First-principles data

We ran DFT-r2SCAN on hcp Ru (11-21)[1-100] symmetric tilt grain boundary containing Mn (one solute atom per 0.84 nm²) (remark: this method missed its lab check) and found that its E_seg at the most favorable segregation site, relative to a substitutional site in bulk Ru (negative if bound) is -0.37 eV.